Formula	Space group	System	Functional	Remark	Result
SrCa8As6	#148	interstitial Sr (Sr_i), Δμ at the growth limit of lowest defect ΔHf	r²SCAN+rVV10 with HSE06 band edges	further charges may be stable	midgap formation energy 0.73 eV
rhombohedral lanthanum aluminate	#167	Ca incorporated on the La sublattice complexed with N incorporated on the O sublattice (Ca_La–N_O)	HSE	the host may rearrange around Ca_La–N_O(+1); the host may rearrange around Ca_La–N_O(0)	metastable (+/0) defect level above the top of the valence band 1.86 eV; metastable (+/0) defect level below the bottom of the conduction band 3.61 eV